DFT-PBEsol predicts that ScBiO3 (P-1) has a formation energy of -2.35 eV per atom.